First-principles data

DFT (r2SCAN) run on LaPtAu2 in C2/c finished: enthalpy of formation = -0.87 eV/atom
DFT-PBEsol run on Rb2MgHgF6 in #225 finished: enthalpy of formation = -2.62 eV/atom
MACE-MPA-0 (machine-learned potential) run on Hf2Nb2WC5 in #160 finished: enthalpy of formation = -0.62 eV/atom
DFT (r2SCAN) run on In3AlSb4 in #12, C2/m chemical order, 46% hetero-pairs (remark: doubtful: it includes the strain energy of another functional's geometry) finished: enthalpy of formation = -0.01 eV/atom